{"formula": "gaseous Co(tBu-dad)2", "case": "name: bis(1,4-di-tert-butyl-1,4-diazabutadiene)cobalt", "xc": "ωB97X-D3(BJ)", "cobalt–nitrogen distance (centre to ligand) [Å]": 1.986, "smallest N–Co–N valence angle [°]": 84, "largest angle subtended at Co by two N atoms [°]": 124}